- short-circuited RuO2(100)/Hf0.5Zr0.5O2(001)/RuO2(100) capacitor with a polar Pca2_1 film and O-terminated electrodes, 8 cation planes thick, ordered alloy, rutile RuO2 strained to fit the film, abrupt single-domain model, polarization counted from cubic fluorite, with 1/2 O removed and 1/2 N added for each outermost cation at its top interface, polarized away from the top interface: TASK on r2SCAN+rVV10 geometries (remark: not checked against measurements; an electrode reconstructed; sensitive to spin; sensitive to spin in the reference capacitor; the reference film became distorted at an interface) shift of the top interface's electron barrier from the stoichiometric interface's -0.87 eV
- amorphous In-Ga oxide (In:Ga = 2:1), In atom (bonded to 6 O at 2.09 to 2.39 Å), defect-free, quenched sample 7: r2SCAN with semicore states (remark: such values missed their lab check, which had only other elements; a learned potential made the glass) quadrupole coupling C_Q of ¹¹⁵In 100 MHz
- Ru atom dissolved interstitially in amorphous ZrSiO4, charge -1, mean over cells' lowest sites: r2SCAN (remark: a learned potential made the glass) Bader charge of Ru 0.05 e, net spin moment 1 μB
- acetylacetone (enol) adsorbed on bare TaC(100), coverage 0.78 per nm², intact: r2SCAN+rVV10 net Bader charge on the adsorbate -1.15 e, work function change on adsorption -0.04 eV